DFT results

compound & symmetry & theory & result \\
\hline
Ge2 Mg1 Ni1 O6 & C2/c, no. 15 & harmonic phonons in HSE06 (as a correction to r²SCAN's, with PBEsol+U's Born charges) & root-mean-square displacement of O along one axis at 298 K by HSE06 0.076 Å; mean frequency of O's phonons by HSE06 493 cm⁻¹ \\
Ge4 Hf1 Ti1 & Amm2, no. 38 & the Boltzmann equation for a metal (r²SCAN, scaled by Ziman's formula, with PBEsol's spin-orbit correction) & phonon-limited resistivity at 77 K by Ziman's formula in r2SCAN, with any correction for spin-orbit coupling 4.95 μΩ cm \\
1T-hafnium(IV) sulfide & - & Boltzmann equation in r²SCAN+D4 & share of the lattice thermal conductivity that is tunnelling between modes at 300 K by the Boltzmann equation in r2SCAN 1.00 %; mean lattice thermal conductivity at 300 K by the Boltzmann equation in r2SCAN 13.04 W/(m K); mean width of the phonons, as a share of their frequency, in r2SCAN with dispersion forces at 300 K 2.9 %; lattice thermal conductivity in its worst direction at 300 K by the Boltzmann equation in r2SCAN 1.97 W/(m K); ratio of the lattice thermal conductivity in r2SCAN with dispersion forces at 300 K in the best direction to that in the worst 9.4 \\
Nb5SiB2 & I4/mcm & r2SCAN & density 7.52 g/cm³; energy above competing phases -25 meV/atom; cohesive energy 6.88 eV/atom; states at Fermi level 0.37 per eV per atom \\